Q: What does PET-MAD (on structures that it relaxed, not DFT) give for a ThPd2Ge2(103) slab (I4/mmm)?
A: The MLIP activation barrier Ea for H2 dissociation from the gas phase at MLIP-optimized geometries is 0.29 eV and the MLIP activation barrier Ea for dissociation of adsorbed H2 at MLIP-optimized geometries is 0.34 eV.

Task: estimate the PET-MAD (on structures that it relaxed, not DFT) result for a ThAu3N(001) slab (P4/nmm).
Answer: MLIP activation barrier Ea for H2 dissociation from the gas phase at MLIP-optimized geometries 0.70 eV and MLIP activation barrier Ea for dissociation of adsorbed H2 at MLIP-optimized geometries 0.84 eV